Simulation summary

Compound  Space group  Case  Theory  Surface energy [J/m^2]
iron boride FeB2  Pnma, no. 62  (101) facet, non-spin-polarized  r²SCAN  2.90
MgAu7Al2 intermetallic  I4/mmm, no. 139  (101) facet  r²SCAN  0.98
zirconium sulfide Zr5S2  C2/c, no. 15  (30-1) facet  r²SCAN  1.53
calcium phosphide Ca5P8  C2/m, no. 12  (10-1) facet  r²SCAN  0.66